{"compound": "gaseous Ir(allyl)(CO)2⁻", "system": "doublet, anion of: (allyl)dicarbonyliridium", "method": "ωB97X-D3(BJ)", "minimum center–ligand bond length r(Ir–C) [Å]": 1.874, "maximum Ir–C distance (central atom to ligand) [Å]": 2.168, "θ_C-Ir-C [deg]": 98, "smallest C-Ir-allyl angle [degrees]": 130, "largest C-Ir-allyl angle [degrees]": 131}
{"compound": "gaseous IrCp(CO)(N2)", "method": "PBE0-D3(BJ)", "minimum Ir-C distance from the central atom to a ligand [Å]": 1.835, "longest Ir-C bond length, centre to ligand [Å]": 2.297, "coordination bond length Ir-N, central atom to ligand [Å]": 1.907, "IAO atomic charge at the Ir center [e]": 0.62, "Q_Bader of the central Ir [e]": 0.60}